Calculated properties

Q: What does HSE06 on r2SCAN geometries give for an O atom (bonded to 2 Ga and 1 Zn; 2.75 Å from the defect) at an O vacancy holding two H (charge 0; as two H on metals; the missing O was bonded to 1 In, 1 Ga and 2 Zn; nearest metals Ga at 1.9 Å, Zn at 2.2 Å, In at 2.4 Å, Zn at 2.5 Å and Ga at 3.5 Å) in amorphous InGaZnO$_{4}$ generated with a cooling rate of 3 K/ps (remark: such values missed their lab check; a learned potential made the glass)?
A: The C_Q(¹⁷O) is 4.77 MHz.